[GLLB-SC] ZnTe in P6422: harmonic average of the effective mass of holes over crystal directions = 0.120 m₀ [observed: ZnTe (zinc blende, F-43m): hole mass = 0.6 m_e (single value)]
[revTPSS] K5PtAgO2 in P4/mmm: density of states N(E) averaged over approximately EF ± 0.2 eV = 0.966 states/eV per atom
[DFT-PBEsol] MgZrZn in P4/nmm: E_form = -0.13 eV/atom
[DFT (r2SCAN)] Sc5FeAg4 in P4/mmm: elastic modulus C33 = 124.8 GPa, elastic modulus C44 = 46.60 GPa, Poisson's ratio (Voigt–Reuss–Hill average) = 0.322, vL (polycrystal) = 4.818 km s⁻¹, polycrystalline shear wave velocity = 2.468 km s⁻¹, elastic Debye temperature θD = 309.4 K